First-principles data

With r2SCAN, we obtain for PdAs [P-3m1] a formation energy of -0.23 eV/atom. With r2SCAN, we obtain for Sc5AsSe4 [Immm] a formation energy of -1.79 eV/atom. Calculations on In6S7 (hexaindium heptasulfide) [P21/m] with r2SCAN+rVV10 yield a formation energy of -0.72 eV/atom. With r2SCAN, we obtain for Zn2SiTe4 [Pnma] a formation energy of -0.31 eV/atom. Calculations on GeSiO3 [R-3] with HSE06+D3 yield a formation energy of -1.53 eV/atom. With PBEsol, we obtain for Mg5Au4Bi [P4/mmm] a formation energy of -0.51 eV/atom. Calculations on Sc3AsTe2 [C2/m] with r2SCAN yield a formation energy of -1.44 eV/atom. With r2SCAN, we obtain for ordered ZnSn0.5Si0.5As2 [I-4] a formation energy of -0.26 eV/atom.